Simulation summary

harmonic transition-state theory on r2SCAN+rVV10//rev-vdW-DF2 predicts that *Al(CH<sub>3</sub>CH(CH<sub>2</sub>)CH<sub>3</sub>)(acac) → *Al(acac) + *CH<sub>3</sub>CH(CH<sub>2</sub>)CH<sub>3</sub> over RuAl(110) (Al/Ru termination, acac = acetylacetonate) (acac: acetylacetonate) (remark: the same calculation in rev-vdW-DF2 missed its lab check on barriers; the slab's lower magnetic state isn't used) has a lg(k<sub>fwd</sub>/s⁻¹) at 200 °C of 1.5, a lg(k<sub>fwd</sub>/s⁻¹) at 300 °C of 3.8, a lg(k<sub>fwd</sub>/s⁻¹) at 400 °C of 5.4 and a log₁₀(k_−1/s⁻¹), reverse step, per site with θ = 1 for each reacting adsorbate, T = 300 °C of 4.1.
harmonic transition-state theory on RPBE//rev-vdW-DF2 gives Al(CH<sub>3</sub>)<sub>2</sub>Cl* → Al(CH<sub>3</sub>)Cl* + CH<sub>3</sub>* on Cl-precovered, Al-terminated Al<sub>3</sub>Ta(110) (8.6 Cl/nm²) (1.4 nm² cell) (remark: the surface itself rearranges; an adsorbed state may be short-lived; the layer has a lower arrangement that the search missed; may include a further rebuilding of the surface; no saddle, and the path may rise further; may be too fast, as any rise to the separated fragments isn't counted; the reactant is unbound in this method, so this means little) a lg(k<sub>fwd</sub>/s⁻¹) at 200 °C of 11.4, a lg(k<sub>fwd</sub>/s⁻¹) at 300 °C of 11.6 and a lg(k<sub>fwd</sub>/s⁻¹) at 400 °C of 11.8.
harmonic transition-state theory on r2SCAN+rVV10//rev-vdW-DF2 gives the reaction MoH(cyclo[CCHCHCHCH])(CO)3* → MoH(CO)3* + cyclo[CCHCHCHCH]* on Mo(110) (remark: the same calculation in rev-vdW-DF2 missed its lab check on barriers; an adsorbate's ring lies on the surface, and has nearly left its metal; the barrier may be far too high, as the path may not begin at the reactant's lowest pose) a lg(k<sub>fwd</sub>/s⁻¹) at 200 °C of 5.0, a lg(k<sub>fwd</sub>/s⁻¹) at 300 °C of 6.4 and a lg(k<sub>fwd</sub>/s⁻¹) at 400 °C of 7.4.
harmonic transition-state theory on rev-vdW-DF2 gives the surface reaction RuCl2(CO)3_ads → RuCl2(CO)2_ads + CO_ads on Ru(0001) with an Al precoverage of 13.8 × 10¹⁴ atoms/cm² (surface cell area 1.02 nm²) (remark: this method missed its lab check on clean surfaces' barriers; an adsorbed state may be short-lived; it may split as it lands; the surface itself rearranges; only an estimate, as no saddle converged; may be too fast, as any rise to the separated fragments isn't counted) a lg(k<sub>fwd</sub>/s⁻¹) at 200 °C of 0.5, a lg(k<sub>fwd</sub>/s⁻¹) at 300 °C of 2.8 and a lg(k<sub>fwd</sub>/s⁻¹) at 400 °C of 4.4.
harmonic transition-state theory on rev-vdW-DF2 predicts that RhCl3(ads) → RhCl2(ads) + Cl(ads) on Rh(111) at a CH3 precoverage of 7.0 nm⁻² (1.01 nm² cell) (remark: this method missed its lab check on clean surfaces' barriers; the saddle has no imaginary mode on a rigid slab; may be too fast, as any rise to the separated fragments isn't counted) has a lg(k<sub>fwd</sub>/s⁻¹) at 200 °C of 5.5, a lg(k<sub>fwd</sub>/s⁻¹) at 300 °C of 6.7, a lg(k<sub>fwd</sub>/s⁻¹) at 400 °C of 7.5 and a log10 of the probability of reaction per impinging gas molecule at 300 °C, provided the layer does not block it of 0.0.
harmonic transition-state theory on optB88-vdW//rev-vdW-DF2 gives the reaction Al(C2H5)3* → Al(C2H5)2* + C2H5* on Al/Sc-terminated Al3Sc(111) precovered with 6.9 Cl per nm² (1.16 nm² cell) (remark: the same calculation in rev-vdW-DF2 missed its lab check on clean surfaces' barriers; the layer rearranges into a higher form than its reference, and a lower one may exist; may be too fast, as any rise to the separated fragments isn't counted) a lg(k<sub>fwd</sub>/s⁻¹) at 200 °C of 5.0, a lg(k<sub>fwd</sub>/s⁻¹) at 300 °C of 6.0 and a lg(k<sub>fwd</sub>/s⁻¹) at 400 °C of 6.6.
harmonic transition-state theory on RPBE//rev-vdW-DF2 gives the reaction HI* → H* + I* on Si-terminated TaSi2(10-12) precovered with 6.5 I per nm² (1.53 nm² cell) (remark: the surface itself rearranges; an adsorbed state may be short-lived; the barrier may be too high, as the path starts above the reactants' lowest state; the layer rearranges into a higher form than its reference, and a lower one may exist; the search may have missed a lower arrangement of the layer) a lg(k<sub>fwd</sub>/s⁻¹) at 200 °C of -3.9, a lg(k<sub>fwd</sub>/s⁻¹) at 300 °C of -1.1 and a lg(k<sub>fwd</sub>/s⁻¹) at 400 °C of 0.9.
harmonic transition-state theory on RPBE//rev-vdW-DF2 gives the reaction Ti(N(CH3)2)4* → Ti(CH3NCH2)(N(CH3)2)3* + H* on Si-terminated C54-TiSi2(111) precovered with 3.9 N(CH3)2 per nm² (1.82 nm² cell) (remark: the search may have missed a lower arrangement of the layer; may be too fast, as any rise to the separated fragments isn't counted; the reactant is unbound in this method, so this means little) a lg(k<sub>fwd</sub>/s⁻¹) at 200 °C of -5.0, a lg(k<sub>fwd</sub>/s⁻¹) at 300 °C of -2.0 and a lg(k<sub>fwd</sub>/s⁻¹) at 400 °C of 0.2.
harmonic transition-state theory on r2SCAN+rVV10//rev-vdW-DF2 gives the reaction Al(CH3CH(CH2)CH3)2(dmap)* → Al(CH3CH(CH2)CH3)(dmap)* + CH3CH(CH2)CH3* on Al-terminated Ni2Al3(10-11) (dmap: 1-dimethylamino-2-propoxide) (remark: the same calculation in rev-vdW-DF2 missed its lab check on barriers) a lg(k<sub>fwd</sub>/s⁻¹) at 200 °C of 8.4, a lg(k<sub>fwd</sub>/s⁻¹) at 300 °C of 9.1, a lg(k<sub>fwd</sub>/s⁻¹) at 400 °C of 9.6, a log₁₀(k_−1/s⁻¹), reverse step, per site with θ = 1 for each reacting adsorbate, T = 300 °C of 1.2 and a log10 of the reactive sticking coefficient at 300 °C of 0.0.
harmonic transition-state theory on r2SCAN+rVV10//rev-vdW-DF2 gives the reaction Cu(CH3C(O)CHC(CH2)O)(P(CH3)3)* → Cu(P(CH3)3)* + CH3C(O)CHC(CH2)O* on Al/Cu-terminated η2-CuAl(001) (axes b < c < a) (remark: the same calculation in rev-vdW-DF2 missed its lab check on barriers; a bond is so stretched that an adsorbate may be little more than its pieces) a lg(k<sub>fwd</sub>/s⁻¹) at 200 °C of 10.1, a lg(k<sub>fwd</sub>/s⁻¹) at 300 °C of 10.5 and a lg(k<sub>fwd</sub>/s⁻¹) at 400 °C of 10.8.
harmonic transition-state theory on rev-vdW-DF2 gives Hf(NH)F(a) → HfF(a) + NH(a), HfN(100), Hf/N termination (remark: this method missed its lab check on barriers; the saddle has no imaginary mode on a rigid slab) a lg(k<sub>fwd</sub>/s⁻¹) at 200 °C of -15.2, a lg(k<sub>fwd</sub>/s⁻¹) at 300 °C of -10.3, a lg(k<sub>fwd</sub>/s⁻¹) at 400 °C of -6.8 and a log₁₀(k_−1/s⁻¹), reverse step, per site with θ = 1 for each reacting adsorbate, T = 300 °C of 9.4.
harmonic transition-state theory on r2SCAN+rVV10//rev-vdW-DF2 gives the reaction Si3H8* → SiH3SiHSiH3* + H* on Si-terminated CoSi2(111) precovered with 3.6 CO per nm² (1.12 nm² cell) (remark: the same calculation in rev-vdW-DF2 missed its lab check on clean surfaces' barriers) a lg(k<sub>fwd</sub>/s⁻¹) at 200 °C of 7.6, a lg(k<sub>fwd</sub>/s⁻¹) at 300 °C of 8.4 and a lg(k<sub>fwd</sub>/s⁻¹) at 400 °C of 8.9.
harmonic transition-state theory on rev-vdW-DF2 predicts that the reaction AlH2(EtCp)* → AlH(EtCp)* + H* on Al/Co-terminated CoAl(110) (remark: this method missed its lab check on barriers; an adsorbate's ring lies on the surface, and has nearly left its metal) has a lg(k<sub>fwd</sub>/s⁻¹) at 200 °C of 12.9, a lg(k<sub>fwd</sub>/s⁻¹) at 300 °C of 12.9, a lg(k<sub>fwd</sub>/s⁻¹) at 400 °C of 13.0 and a log₁₀(k_−1/s⁻¹), reverse step, per site with θ = 1 for each reacting adsorbate, T = 300 °C of 12.5.
harmonic transition-state theory on optB88-vdW//rev-vdW-DF2 predicts that MoO<sub>2</sub>Br<sub>2</sub>* + SiH<sub>3</sub>* → MoO<sub>2</sub>Br* + SiH<sub>3</sub>Br* on Mo/Si-terminated t-MoSi<sub>2</sub>(110) (remark: the same calculation in rev-vdW-DF2 missed its lab check on barriers; close to its periodic image, so may depend on the cell's size) has a log10 of the forward rate constant in s⁻¹ at 200 °C, per site at unit coverages of 6.1, a log10 of the forward rate constant in s⁻¹ at 300 °C, per site at unit coverages of 7.4, a log10 of the forward rate constant in s⁻¹ at 400 °C, per site at unit coverages of 8.3 and a log₁₀(k_−1/s⁻¹), reverse step, per site with θ = 1 for each reacting adsorbate, T = 300 °C of 8.5.
harmonic transition-state theory on optB88-vdW//rev-vdW-DF2 gives the reaction BH2N(C(CH3)(NCH3))(CH3)* → Me-amd* + BH2* on Co(0001) (Me-amd: N,N'-dimethylacetamidinate) (remark: the same calculation in rev-vdW-DF2 missed its lab check on barriers; a lower, chelated state may have been missed) a lg(k<sub>fwd</sub>/s⁻¹) at 200 °C of 5.4, a lg(k<sub>fwd</sub>/s⁻¹) at 300 °C of 6.9 and a lg(k<sub>fwd</sub>/s⁻¹) at 400 °C of 7.9.
harmonic transition-state theory on optB88-vdW//rev-vdW-DF2 gives the surface reaction Ni(CH<sub>2</sub>CHCH<sub>2</sub>)<sub>2</sub>* + H* ⟶ Ni(CH<sub>2</sub>CHCH<sub>2</sub>)* + CH<sub>3</sub>CHCH<sub>2</sub>* over Si-terminated NiSi<sub>2</sub>(111) with 7.8 nm⁻² of preadsorbed H (1.15 nm² cell) (remark: the same calculation in rev-vdW-DF2 missed its lab check on clean surfaces' barriers; the layer rearranges into a higher form than its reference, and a lower one may exist; the barrier may be too low, as DFT didn't follow the whole path; DFT didn't follow the whole path; may be too fast, as any rise to the separated fragments isn't counted) a log10 of the forward rate constant in s⁻¹ at 200 °C, per site at unit coverages of 9.5, a log10 of the forward rate constant in s⁻¹ at 300 °C, per site at unit coverages of 10.4 and a log10 of the forward rate constant in s⁻¹ at 400 °C, per site at unit coverages of 11.0.
harmonic transition-state theory on optB88-vdW//rev-vdW-DF2 gives the dissociation of adsorbed CF<sub>2</sub>C(O)O into adsorbed CFC(O)O and F on Ir(100) (remark: the same calculation in rev-vdW-DF2 missed its lab check on barriers) a lg(k<sub>fwd</sub>/s⁻¹) at 200 °C of 7.9, a lg(k<sub>fwd</sub>/s⁻¹) at 300 °C of 9.0, a lg(k<sub>fwd</sub>/s⁻¹) at 400 °C of 9.7 and a log₁₀(k_−1/s⁻¹), reverse step, per site with θ = 1 for each reacting adsorbate, T = 300 °C of 2.7.
harmonic transition-state theory on optB88-vdW//rev-vdW-DF2 predicts that the reaction Ni(iPr-amd)2* → Ni(CH3CH(CH2)NC(CH3)NCH(CH3)CH3)(iPr-amd)* + H* on Al/Ni-terminated NiAl(110) precovered with 21.9 Ni per nm² (1.64 nm² cell, iPr-amd: N,N'-diisopropylacetamidinate) (remark: the same calculation in rev-vdW-DF2 missed its lab check on clean surfaces' barriers; the barrier may be far too high, as the path may not begin at the reactant's lowest pose; the surface itself rearranges; the program warned about an electronic state; may be too fast, as any rise to the separated fragments isn't counted) has a lg(k<sub>fwd</sub>/s⁻¹) at 200 °C of 1.0, a lg(k<sub>fwd</sub>/s⁻¹) at 300 °C of 3.1 and a lg(k<sub>fwd</sub>/s⁻¹) at 400 °C of 4.5.
harmonic transition-state theory on RPBE//rev-vdW-DF2 predicts that the reaction RhF6* → RhF5* + F* on Si-terminated MnP-type RhSi(011) (axes b < a < c) precovered with 3.8 N(CH3)2 per nm² (1.58 nm² cell) (remark: the layer rearranges into a higher form than its reference, and a lower one may exist; may be too fast, as any rise to the separated fragments isn't counted) has a lg(k<sub>fwd</sub>/s⁻¹) at 200 °C of 11.6, a lg(k<sub>fwd</sub>/s⁻¹) at 300 °C of 11.8 and a lg(k<sub>fwd</sub>/s⁻¹) at 400 °C of 12.0.
harmonic transition-state theory on optB88-vdW//rev-vdW-DF2 predicts that the reaction Ni(CH3N(CH3)CH2C(CH3)O)* → Ni* + CH3N(CH3)CH2C(CH3)O* on Ni/Si-terminated NiSi(010) (axes b < a < c) (remark: the same calculation in rev-vdW-DF2 missed its lab check on barriers; the barrier may be too low, as DFT didn't follow the whole path) has a lg(k<sub>fwd</sub>/s⁻¹) at 200 °C of 6.2, a lg(k<sub>fwd</sub>/s⁻¹) at 300 °C of 7.4, a lg(k<sub>fwd</sub>/s⁻¹) at 400 °C of 8.2 and a log₁₀(k_−1/s⁻¹), reverse step, per site with θ = 1 for each reacting adsorbate, T = 300 °C of 5.9.
harmonic transition-state theory on optB88-vdW//rev-vdW-DF2 gives the reaction Si(CH<sub>3</sub>)<sub>3</sub>(N(C(CH<sub>3</sub>)(NCH<sub>3</sub>))(CH<sub>3</sub>))* → Si(CH<sub>3</sub>)<sub>2</sub>(N(C(CH<sub>3</sub>)(NCH<sub>3</sub>))(CH<sub>3</sub>))* + CH<sub>3</sub>* on Ni(111) (remark: the same calculation in rev-vdW-DF2 missed its lab check on barriers) a lg(k<sub>fwd</sub>/s⁻¹) at 200 °C of 3.0, a lg(k<sub>fwd</sub>/s⁻¹) at 300 °C of 4.6, a lg(k<sub>fwd</sub>/s⁻¹) at 400 °C of 5.8, a log₁₀(k_−1/s⁻¹), reverse step, per site with θ = 1 for each reacting adsorbate, T = 300 °C of -2.5 and a log10 of the reactive sticking coefficient at 300 °C of -3.6.
harmonic transition-state theory on rev-vdW-DF2 predicts that the reaction WCp2* + H* → W(Cp)* + CpH* on W(110) (remark: this method missed its lab check on barriers; an adsorbate's ring lies on the surface, and has nearly left its metal; the saddle is only one stage's, and another may be higher; DFT didn't follow the whole path) has a log10 of the forward rate constant in s⁻¹ at 200 °C, per site at unit coverages of -9.7, a log10 of the forward rate constant in s⁻¹ at 300 °C, per site at unit coverages of -5.8 and a log10 of the forward rate constant in s⁻¹ at 400 °C, per site at unit coverages of -3.0.
harmonic transition-state theory on rev-vdW-DF2 predicts that the reaction Ta(CH3O)N* + H* → TaN* + CH3OH* on N-terminated ε-TaN(10-11) (remark: this method missed its lab check on barriers; a much lower path may exist) has a log10 of the forward rate constant in s⁻¹ at 200 °C, per site at unit coverages of -20.2, a log10 of the forward rate constant in s⁻¹ at 300 °C, per site at unit coverages of -14.6, a log10 of the forward rate constant in s⁻¹ at 400 °C, per site at unit coverages of -10.6 and a log₁₀(k_−1/s⁻¹), reverse step, per site with θ = 1 for each reacting adsorbate, T = 300 °C of 3.8.
harmonic transition-state theory on RPBE//rev-vdW-DF2 gives bond scission in Al(CH<sub>3</sub>)<sub>2</sub>Cl* forming Al(CH<sub>3</sub>)<sub>2</sub>* + Cl* on Al-terminated θ-CuAl<sub>2</sub>(001) after preadsorption of 6.8 I atoms nm⁻² (1.46 nm² cell) (remark: the saddle has no imaginary mode on a rigid slab; the surface itself rearranges; may be too fast, as any rise to the separated fragments isn't counted) a lg(k<sub>fwd</sub>/s⁻¹) at 200 °C of -3.6, a lg(k<sub>fwd</sub>/s⁻¹) at 300 °C of -1.0 and a lg(k<sub>fwd</sub>/s⁻¹) at 400 °C of 0.9.
harmonic transition-state theory on RPBE//rev-vdW-DF2 gives the reaction CH2CNH* → CHCNH* + H* on Pt(111) a lg(k<sub>fwd</sub>/s⁻¹) at 200 °C of 8.3, a lg(k<sub>fwd</sub>/s⁻¹) at 300 °C of 9.3, a lg(k<sub>fwd</sub>/s⁻¹) at 400 °C of 9.9, a log₁₀(k_−1/s⁻¹), reverse step, per site with θ = 1 for each reacting adsorbate, T = 300 °C of 6.2 and a log10 of the reactive sticking coefficient at 300 °C of -2.1.
harmonic transition-state theory on optB88-vdW//rev-vdW-DF2 gives the reaction SiH3N(CH3)2* → N(CH3)2* + SiH3* on Ru/Si-terminated CsCl-type RuSi(110) precovered with 6.2 CO per nm² (0.97 nm² cell) (remark: the same calculation in rev-vdW-DF2 missed its lab check on clean surfaces' barriers; the surface itself rearranges; an adsorbed state may be short-lived; no saddle was found on the path; may be too fast, as any rise to the separated fragments isn't counted) a lg(k<sub>fwd</sub>/s⁻¹) at 200 °C of 7.6, a lg(k<sub>fwd</sub>/s⁻¹) at 300 °C of 8.7 and a lg(k<sub>fwd</sub>/s⁻¹) at 400 °C of 9.5.
harmonic transition-state theory on r2SCAN+rVV10//rev-vdW-DF2 gives the reaction Zr(cyclo[C(CH3)CHCCHCH])(MeCp)* → Zr(MeCp)* + cyclo[C(CH3)CHCCHCH]* on Al-terminated D023-ZrAl3(110) (remark: the same calculation in rev-vdW-DF2 missed its lab check on barriers; an adsorbate's ring lies on the surface, and has nearly left its metal; the saddle has no imaginary mode on a rigid slab; the barrier may be too low, as DFT didn't follow the whole path; DFT didn't follow the whole path) a lg(k<sub>fwd</sub>/s⁻¹) at 200 °C of -0.3, a lg(k<sub>fwd</sub>/s⁻¹) at 300 °C of 2.1 and a lg(k<sub>fwd</sub>/s⁻¹) at 400 °C of 3.8.
harmonic transition-state theory on rev-vdW-DF2 gives the reaction CH3* → CH2* + H* on Si-terminated Mo3Si(110) precovered with 7.4 CH3 per nm² (1.35 nm² cell) (remark: this method missed its lab check on clean surfaces' barriers; the layer has a lower arrangement that the search missed; the barrier may be too high, as the path starts above the reactants' lowest state) a lg(k<sub>fwd</sub>/s⁻¹) at 200 °C of 3.3, a lg(k<sub>fwd</sub>/s⁻¹) at 300 °C of 5.0 and a lg(k<sub>fwd</sub>/s⁻¹) at 400 °C of 6.2.
harmonic transition-state theory on optB88-vdW//rev-vdW-DF2 predicts that the reaction cyclo[CH(SiCl3)CHCHCHCH]* → cyclo[CH(SiCl2)CHCHCHCH]* + Cl* on Si-terminated ZrSi2(021) (axes c < a < b) (remark: the same calculation in rev-vdW-DF2 missed its lab check on barriers; DFT didn't follow the whole path) has a lg(k<sub>fwd</sub>/s⁻¹) at 200 °C of -0.9, a lg(k<sub>fwd</sub>/s⁻¹) at 300 °C of 1.4, a lg(k<sub>fwd</sub>/s⁻¹) at 400 °C of 3.0, a log₁₀(k_−1/s⁻¹), reverse step, per site with θ = 1 for each reacting adsorbate, T = 300 °C of -5.2 and a log10 of the reactive sticking coefficient at 300 °C of -4.8.
harmonic transition-state theory on r2SCAN+rVV10//rev-vdW-DF2 gives the reaction Si2H6* → 2 SiH3* on Si-terminated PtSi(011) (axes b < a < c) precovered with 3.8 CH3 per nm² (1.58 nm² cell) (remark: the same calculation in rev-vdW-DF2 missed its lab check on clean surfaces' barriers) a lg(k<sub>fwd</sub>/s⁻¹) at 200 °C of 5.8, a lg(k<sub>fwd</sub>/s⁻¹) at 300 °C of 6.9, a lg(k<sub>fwd</sub>/s⁻¹) at 400 °C of 7.6, a log₁₀(k_−1/s⁻¹), reverse step, per site with θ = 1 for each reacting adsorbate, T = 300 °C of -7.0 and a log10 of the probability of reaction per impinging gas molecule at 300 °C, provided the layer does not block it of -4.5.
harmonic transition-state theory on rev-vdW-DF2 gives the reaction TiCpCl2* → TiCl2* + (Cp)* on Si/Ti-terminated Ti5Si3(0001) (remark: this method missed its lab check on barriers; the program warned about an electronic state; an adsorbate's ring lies on the surface, and has nearly left its metal) a lg(k<sub>fwd</sub>/s⁻¹) at 200 °C of 6.2, a lg(k<sub>fwd</sub>/s⁻¹) at 300 °C of 7.3 and a lg(k<sub>fwd</sub>/s⁻¹) at 400 °C of 8.2.